Compound, Symmetry, System, Method, Remark, Result
HfO2, "P42/nmc, no. 137", -, DFT-PBE, doubtful: it includes the strain energy of another functional's geometry, E − E(Pca21) 27.79 meV per atom
MgMn6Ga3As3, "P-6m2, no. 187", (0001)-plane biaxial strain: +0.8%, DFT-PBE, -, length of lattice vector a 5.172 angstrom; lattice parameter c 8.271 angstrom; calculated density 6.827 g/cc; mean NN distance 2.569 angstrom; shortest Mn–X distance (X in the first shell) 2.532 angstrom; d_max from Mn to its first coordination shell 2.662 angstrom
Mg2GeBr6, -, two-dimensional (2D) nanosheet, DFT-PBEsol, -, IP 6.4 eV
Ni2AgSn, "Fm-3m, no. 225", (110)-plane biaxial strain: +3.6%, DFT-PBEsol, -, DOS within ~0.2 eV of E_F 0.579 states/eV per atom; mean carrier speed at the Fermi energy 6.005 10⁵ m/s; ΔE vs. the undeformed cell 24.03 meV per atom; mean in-plane stress σ_∥ (positive = tensile) 7.039 GPa